Computed values

compound, case, theory, remark, net growth per cycle (GPC) of Ru at 100 °C [atoms/nm²]
"three-step thermal ALD of Ru on the Ru(0001) surface with sequential [RuCl2(CO)3]2, O3 and H2 exposures", "doses: 10 Pa for 2 s then 100 Pa for 10 s then 100 Pa for 10 s, with 5 s purges", a mean-field microkinetic model on r2SCAN+rVV10//rev-vdW-DF2 (worse than guessing on published processes), "this model missed its lab check; the model has no sink for the precursor's carbon, so any that stays limits growth; no growth of Ru, with solid RuO2 favoured; that may be false, as this functional puts deposition too far uphill", 0.00